Simulation summary

crystal	symmetry	system	method	remark	result
hexagonal LaH$_{3}$O$_{3}$	#176	point defect H$_\text{i}^{0}$, supercell of 28 atoms	r2SCAN meta-GGA	-	net spin moment of the cell 1 μB; largest spin moment on one atom 0.032 μB
ε-Fe$_{5}$Al$_{8}$	-	point defect Mo$_\text{Al}$ (12-fold site), substitution level 1/16	DFT (PBEsol)	doubtful	net spin moment of the cell 14.7 μB
CuH6N2Br	C2/c	Ge substituting for N, 1 in 12	rVV10	doubtful: the moment doesn't fit the electron count, so bands are partly filled on this k-mesh	net spin moment of the cell 0.667 μB; largest spin moment on one atom 0.134 μB
Ga3Al4BN8	Cm	Sn substituting for Ga (site 2 of 2), 1 in 12	r2SCAN meta-GGA	-	net spin moment of the cell 1 μB; largest spin moment on one atom 0.121 μB
SrCuF4	I4/mcm	Cl substituting for F, 1 in 16	TASK	-	net spin moment of the cell 4.001 μB; largest spin moment on one atom 0.777 μB
CaTi2O4-type MgAl$_{2}$O$_{4}$	-	point defect Cd$_\text{Al}$, substitution level 1/20	DFT (PBEsol)	-	net spin moment of the cell 1 μB; largest spin moment on one atom 0.242 μB
3R-LaCuO$_{2}$	-	point defect Nb$_\text{Cu}$, substitution level 1/8	DFT (PBEsol)	-	net spin moment of the cell 2 μB; largest spin moment on one atom 1.242 μB
BaRh$_{2}$F$_{12}$ (barium rhodium fluoride)	#2	point defect V$_\text{F}^{0}$ (site 5 of 6), supercell of 30 atoms	r²SCAN+rVV10	-	net spin moment of the cell 7 μB; largest spin moment on one atom 1.030 μB
SrMoF$_{6}$ (strontium molybdenum fluoride)	#225	point defect S$_\text{F}$, substitution level 1/24	HISS	-	net spin moment of the cell 7 μB; largest spin moment on one atom 1.309 μB
Cd$_{4}$HgSeTe$_{4}$	#8	vanadium incorporated on the cadmium sublattice (site 4 of 4), substitution level 1/12	DFT-LDA	doubtful: the moment doesn't fit the electron count, so bands are partly filled on this k-mesh	net spin moment of the cell 2.778 μB; largest spin moment on one atom 2.946 μB
antiferrodistortive SrTiO$_{3}$	-	point defect Ca$_\text{Ti}$, substitution level 1/8	r²SCAN+rVV10	doubtful: the moment doesn't fit the electron count, so bands are partly filled on this k-mesh	net spin moment of the cell 1.814 μB; largest spin moment on one atom 0.164 μB
As2Se3	C2/m	Ti substituting for As (3-fold site), 1 in 12	DFT-LDA	doubtful	net spin moment of the cell 0.261 μB; largest spin moment on one atom 0.166 μB
B$_{5}$P$_{2}$AsSb$_{2}$	#160	point defect Sn$_\text{Sb}$ (site 2 of 2), substitution level 1/6	optB88-vdW	doubtful	net spin moment of the cell 0.000 μB; largest spin moment on one atom 0.000 μB
V$_{2}$AgO$_{6}$ (vanadium silver oxide)	#2	neutral vanadium antisite on the silver site, supercell of 36 atoms	MS1	-	net spin moment of the cell 0.000 μB; largest spin moment on one atom 0.307 μB
wolframite-type zinc tungsten oxide	-	B substituting for Zn, 1 out of 4	r²SCAN+rVV10	-	net spin moment of the cell 1 μB; largest spin moment on one atom 0.432 μB
stannite Cu$_{2}$HgSnSe$_{4}$	-	point defect Be$_\text{Sn}$, substitution level 1/4	DFT (PBEsol)	doubtful: the moment doesn't fit the electron count, so bands are partly filled on this k-mesh	net spin moment of the cell 0.517 μB; largest spin moment on one atom 0.025 μB
Sr$_{2}$SnO$_{4}$ (strontium tin oxide)	#64	point defect Mn$_\text{Sn}$, substitution level 1/4	BEEF-vdW	-	net spin moment of the cell 3 μB; largest spin moment on one atom 2.717 μB
Cs$_{2}$RbAlCl$_{6}$ (cesium rubidium aluminum chloride)	#225	point defect Cl$_\text{i}^{0}$, supercell of 30 atoms	r²SCAN+rVV10	-	net spin moment of the cell 1 μB; largest spin moment on one atom 0.541 μB
GeBi$_{2}$Te$_{4}$	#166	point defect Re$_\text{Bi}$, substitution level 1/8	rVV10	doubtful	net spin moment of the cell 0.368 μB; largest spin moment on one atom 0.232 μB
spinel SnGe$_{2}$N$_{4}$	-	point defect V$_\text{Ge}^{0}$, supercell of 28 atoms	DFT (PBEsol)	-	net spin moment of the cell 4 μB; largest spin moment on one atom 0.481 μB
stannite-type Cu$_{2}$CdSiTe$_{4}$	-	point defect Ru$_\text{Cd}$, substitution level 1/4	r²SCAN+rVV10	doubtful: the moment doesn't fit the electron count, so bands are partly filled on this k-mesh	net spin moment of the cell 0.807 μB; largest spin moment on one atom 0.561 μB
Rb$_{2}$Li$_{4}$SbBi	#25	point defect V$_\text{Rb}^{0}$ (site 2 of 2), supercell of 32 atoms	r2SCAN meta-GGA	doubtful	net spin moment of the cell 0.499 μB; largest spin moment on one atom 0.048 μB
In$_{7}$P$_{2}$As$_{4}$Sb	#160	point defect V$_\text{In}^{0}$ (site 1 of 7), supercell of 42 atoms	r2SCAN meta-GGA	doubtful: the moment doesn't fit the electron count, so bands are partly filled on this k-mesh	net spin moment of the cell 1.817 μB; largest spin moment on one atom 0.376 μB
Ba2 La1 O6 Ru1	#2	Mn_{Ru}, 1 out of 4	r²SCAN+rVV10	not the ground state	net spin moment of the cell 11 μB; largest spin moment on one atom 2.697 μB
HfNb$_{3}$O$_{6}$ (hafnium niobium oxide)	#148	point defect Br$_\text{O}$ (3-fold site), substitution level 1/24	r2SCAN meta-GGA	-	net spin moment of the cell 1 μB; largest spin moment on one atom 0.279 μB
In$_{2}$Al$_{6}$AsSb$_{7}$	#156	point defect Sn$_\text{Sb}$ (site 6 of 7), substitution level 1/28	HSE06 hybrid DFT	doubtful	net spin moment of the cell 0.000 μB; largest spin moment on one atom 0.000 μB
Mg$_{2}$RuH$_{4}$ (magnesium ruthenium hydride)	#63	point defect Mn$_\text{Ru}$, substitution level 1/8	r²SCAN+rVV10	-	net spin moment of the cell 1 μB; largest spin moment on one atom 0.848 μB
TiO$_{2}$(B)	-	point defect Bi$_\text{Ti}$ (5-fold site), substitution level 1/12	PBEsol+U	-	net spin moment of the cell 0.999 μB; largest spin moment on one atom 0.182 μB
Ba$_{3}$SrNb$_{2}$O$_{9}$ (barium strontium niobium oxide)	#164	point defect Zr$_\text{Nb}$, substitution level 1/4	DFT (PBEsol)	-	net spin moment of the cell 0.904 μB; largest spin moment on one atom 0.229 μB
Ag$_{3}$AsS$_{4}$	#31	point defect Se$_\text{Ag}$ (site 2 of 2), substitution level 1/12	DFT (PBEsol)	-	net spin moment of the cell 1 μB; largest spin moment on one atom 0.245 μB
Cu2CdSiS4	Pmn21	Rh substituting for Cu, 1 in 8	Hartree-Fock	-	net spin moment of the cell 2 μB; largest spin moment on one atom 1.614 μB
Al$_{4}$N$_{3}$P	#36	point defect O$_\text{N}$ (site 1 of 2), substitution level 1/18	BEEF-vdW	-	net spin moment of the cell 0.999 μB; largest spin moment on one atom 0.069 μB